* SnInZnCl5 (space group #15): r²SCAN+rVV10 shifted to the HSE06 gap direct absorption edge (α = 1 μm⁻¹) 3.93 eV, theoretical absorption threshold measured from the band-gap energy 0.16 eV, direct absorption edge (α = 10 μm⁻¹) 4.14 eV, direct optical absorption coefficient α at λ = 589 nm 0.00 per μm, photovoltaic efficiency limit of a 0.5 μm film from direct optical transitions 0.1 %
* Ba5B4TeO14 (space group #128): r²SCAN shifted to the HSE06 gap direct absorption edge (α = 1 μm⁻¹) 5.03 eV, theoretical absorption threshold measured from the band-gap energy 0.37 eV, direct absorption edge (α = 10 μm⁻¹) 5.91 eV, direct optical absorption coefficient α at λ = 589 nm 0.00 per μm, photovoltaic efficiency limit of a 0.5 μm film from direct optical transitions 0.0 %